With r²SCAN+SOC, we obtain for BaCaIrZn$_6$ (P3m1) (remark: doubtful: the cell and its end members may not have kept one structure) a mixing energy relative to Ca$_2$IrZn$_6$ and Ba$_2$IrZn$_6$ in the P$\bar{3}$m1 structure of 45.37 meV atom⁻¹.